In₂GeS(110) (I4̄2d, tetragonal), 8.5-Å-thick slab by WC (remark: doubtful: it includes the strain energy of another functional's geometry) => surface energy 0.5 J/m^2
Hf2MnPd9 (P4/mmm), neutral Mn-on-Hf antisite, 24-atom cell, from the pure elements by HSE06 (remark: doubtful: it includes the strain energy of another functional's geometry) => formation enthalpy 2.4 eV
Cd₄AtCl₇ (P1, triclinic) by HSE06 (remark: doubtful: it relaxed to a cell whose proportions differ from the given one's by over 8%) => formation energy from the elements -1.2 eV per atom
ZnO(110) (I4/m, tetragonal), 5.8-Å-thick slab by PBEsol => conduction band minimum below the vacuum level 4.2 eV [measured: ZnO (P63mc): electron affinity = 4.5 eV]